Calculated properties

ZrTiO4 [I-4m2] (-1% biaxial strain in the (001) plane) was studied in MACE-MPA-0+D3(BJ) (machine-learned potential), where its energy relative to the unstrained cell equals 2.085 meV/atom and its mean in-plane stress, positive in tension equals -2.546 GPa.
Within PET-OMAD-S (machine-learned potential), CsAu [Pm-3m] (-1.5% uniaxial strain along [111]) is found to have an energy relative to the unstrained cell of 0.706 meV/atom and a uniaxial stress, positive in tension of -0.424 GPa.
Within rigid-ion Morse (force field), spinel magnesium chromite (uniaxial strain ε = -0.8% along [111]) (remark: not the ground state) is found to have an energy relative to the unstrained cell of 0.497 meV/atom and a uniaxial stress, positive in tension of -1.875 GPa.
BaCaHf₂O₆ [Pm, monoclinic] (uniaxial strain ε = +2.25% along [010]) was studied in PBEsol, where its energy relative to the unstrained cell equals 4.733 meV/atom and its uniaxial stress, positive in tension equals 4.826 GPa.
Within PET-OMAD-S (machine-learned potential), Pb₃Sn₃STe₅ [Pmmm, orthorhombic] (uniaxial strain ε = +0.75% along [001]) is found to have an energy relative to the unstrained cell of 0.192 meV/atom and a uniaxial stress, positive in tension of 0.257 GPa.
Al₂PAs [R3m, rhombohedral] (biaxial ε_∥ = -3%, (0001) plane) was studied in PBEsol, where its energy relative to the unstrained cell equals 22.14 meV/atom and its mean in-plane stress, positive in tension equals -5.608 GPa.
Within WC, Li₂AgHF₂ [P3̄m1, trigonal] (+3% biaxial strain in (0001), no Poisson relaxation) is found to have an energy relative to the unstrained cell of 7.130 meV/atom and a mean in-plane stress, positive in tension of 3.445 GPa.
La₂Ru₆SiGe₃ [P6̄m2, hexagonal] (biaxial ε_∥ = -1.2%, (0001) plane) was studied in PBEsol (remark: doubtful), where its energy relative to the unstrained cell equals 4.472 meV/atom.
Within PET-OMat-S+D3(BJ) (machine-learned potential), ScLuAl2O6 [P-3m1] (+2.25% shear strain between [0001] and [1-100]) is found to have an energy relative to the unstrained cell of 2.362 meV/atom and a shear stress of 3.090 GPa.
Al₄As₃Sb [Cm, monoclinic] (biaxial ε_∥ = +4.5%, (010) plane) was studied in SevenNet-0+D3(BJ) (machine-learned potential), where its energy relative to the unstrained cell equals 34.38 meV/atom and its mean in-plane stress, positive in tension equals 4.907 GPa.
cubic antimony trioxide (biaxial ε_∥ = +0.5%, (001) plane) was studied in MACE-MPA-0+D3(BJ) (machine-learned potential), where its energy relative to the unstrained cell equals 0.121 meV/atom and its mean in-plane stress, positive in tension equals 0.216 GPa.
Cd₂HgZnS₄ [P3m1, trigonal] (uniaxial strain ε = -1% along [112̄0]) was studied in PBEsol, where its energy relative to the unstrained cell equals 0.452 meV/atom and its uniaxial stress, positive in tension equals -0.524 GPa.
Within PET-OMat-S (machine-learned potential), MgZn3O4 [P3m1] (-1% biaxial strain in the (0001) plane) is found to have an energy relative to the unstrained cell of 1.632 meV/atom and a mean in-plane stress, positive in tension of -2.097 GPa.
Within SevenNet-0 (machine-learned potential), TlSe-type indium monotelluride (+4.5% shear deformation between [001] and [100]) is found to have an energy relative to the unstrained cell of 0.370 meV/atom and a shear stress of 0.136 GPa.
Within rigid-ion Morse (force field), Si2GeO6 [C222] (+1.6% uniaxial strain along [100]) is found to have an energy relative to the unstrained cell of 1.407 meV/atom and a uniaxial stress, positive in tension of 1.906 GPa.
Within SevenNet-0 (machine-learned potential), PbGe4Se3Te2 [R3m] (+1.2% biaxial strain in the (0001) plane) is found to have an energy relative to the unstrained cell of 1.660 meV/atom and a mean in-plane stress, positive in tension of 0.820 GPa.